compound, space group, case, method, WF [eV], experimental value
LiMg3Hg intermetallic, #63, (151)-oriented surface, DFT-r2SCAN, 3.90, -
MoNi8 intermetallic, #139, "(110)-oriented surface, spin polarization neglected", DFT-PBEsol, 4.93, -
SrZnGe (strontium zinc germanide), #187, (11-22)-oriented surface, DFT-r2SCAN, 3.43, -
Ac5Pd2O12 (actinium palladium oxide), #12, (310)-oriented surface, DFT-r2SCAN, 5.26, -
TiMoTc2 intermetallic, #225, (221)-oriented surface, DFT-r2SCAN, 4.05, -
Sc5Ge4 (scandium germanide), #62, (100)-oriented surface, DFT-PBEsol, 3.64, -
ScNiCu, Pnma, "(112) surface, no spin", DFT-r2SCAN, 3.96, -
LaAg4Si2 (lanthanum silver silicide), #65, (151)-oriented surface, DFT-r2SCAN, 3.98, -
Fe3Ge2 (iron germanide), #166, (02-21)-oriented surface, DFT-r2SCAN, 4.62, -
CaMg4Au2 intermetallic, #136, (100)-oriented surface, DFT-r2SCAN, 3.18, -
rhodium metal (Rh), -, (331)-oriented surface, DFT-r2SCAN, 4.67, Rh (Fm-3m): work function = 4.7 eV
Zr4Zn2O, C2/m, (31-1) surface, DFT-r2SCAN, 3.82, -
Ir3Cu, Pm-3m, (111) surface, DFT-r2SCAN, 5.36, -
Hf2NbSi2 (hafnium niobium silicide), #127, (111)-oriented surface, DFT-r2SCAN, 4.22, -
Zr5N2 (zirconium nitride), #15, (310)-oriented surface, DFT-r2SCAN, 3.46, -
YHf3N4 (yttrium hafnium nitride), #166, (0001)-oriented surface, DFT-r2SCAN, 3.60, -